Simulation summary

When InGaN2 (space group P3m1, #156) is calculated with PBE+D4, the shear modulus (Hill average) is 69.08 GPa, the Young's modulus (Hill average) is 179.2 GPa, the elastic constant C11 is 240.2 GPa, the elastic constant C12 is 101.3 GPa and the elastic constant C13 is 87.61 GPa. When BiTaBr8 (space group P2/m, #10) is calculated with PBE+D3(BJ), the shear modulus (Hill average) is 7.67 GPa, the Young's modulus (Hill average) is 19.58 GPa and the Poisson's ratio (Hill average) is 0.277.